First-principles data

Formula, Space group, Case, measured, Functional, Remark, Result
LaScPd2InGa, P21/m, -, -, PBEsol, -, D(E) averaged from about 0.4 eV below to about 0.4 eV above E_F 0.656 states/eV per atom; ΔE relative to the P2/m configuration -8.957 meV/atom
HfZr3O8, P1, "+1.5% biaxial strain in the (001) plane, other dimensions held", -, PBEsol, -, CBM effective mass 1.76 m_0
xenon, Fm-3m, -, "Xe (solid, Fm-3m): refractive index = 1.49 (40 K)", HSE06+D3, -, strong optical absorption onset E_onset at 10 μm⁻¹ 7.998 eV; reflectance R at λ = 589 nm 3.354 %; refractive index n (λ = 589 nm) 1.448; optical extinction coefficient at a wavelength of 589 nm 0.000; refractive index n (λ = 193 nm) 1.617; optical extinction coefficient at a wavelength of 193 nm 0.000
CaMg2NiSe4, Fmmm, -, -, PBEsol, doubtful: it relaxed to a cell whose proportions differ from the given one's by over 8%, formation energy from the elements -1.08 eV per atom